Calculated properties

formula & system & functional & remark & transition-state energy relative to the separately adsorbed products [eV] \\
\hline
the reaction NH2* → NH* + H* on Mo(110) precovered with 7.1 NH per nm² & 1.12 nm² cell & rev-vdW-DF2 & this method missed its lab check on clean surfaces' barriers; the layer rearranges into a higher form than its reference, and a lower one may exist; the layer has a lower arrangement that the search missed; the barrier may be too high, as the path starts above the reactants' lowest state; the layer rearranges into a lower form than its reference; the search may have missed a lower arrangement of the layer & 1.16 \\